Computed values

- Y2O2Se in P-3m1, -3% uniaxial strain along [11-20]: DFT-HSE06 calculated E$_{gap}$ 3.02 eV
- In$_{5}$NP$_{2}$As$_{2}$ in No. 160: r²SCAN50 calculated E$_{gap}$ 1.44 eV
- ZnInScMg in No. 47: HSE12s calculated E$_{gap}$ 0.00 eV
- SrCa2Mg6N6 in P-31m: DFT (LDA) calculated E$_{gap}$ 2.05 eV
- In4SbN3 in P-43m: DFT-HSE06 calculated E$_{gap}$ 0.00 eV
- CuMn$_{3}$Au$_{8}$ in No. 12: DFT-PBEsol calculated E$_{gap}$ 0.00 eV
- Na2PbCdCl6 in R3, +0.5% uniaxial strain along [1-100]: DFT-PBEsol calculated E$_{gap}$ 3.32 eV
- ordered Ti$_{2}$BiSb$_{2.5}$As$_{0.5}$ in No. 38, ε$_{biax}$ = -1.2% in the (010) plane: HSEsol calculated E$_{gap}$ 0.00 eV
- IrTiAs in No. 216, using the TiCoAs cell parameters: AM05 calculated E$_{gap}$ 0.88 eV
- InAlSc$_{2}$YN$_{5}$ in No. 8: DFT-PBEsol calculated E$_{gap}$ 0.92 eV
- CoCuSn4 in P4/mmm: DFT (LDA) calculated E$_{gap}$ 0.00 eV
- SnCdS2 in C2, on the lattice of SnHgS2: DFT-PBEsol calculated E$_{gap}$ 0.44 eV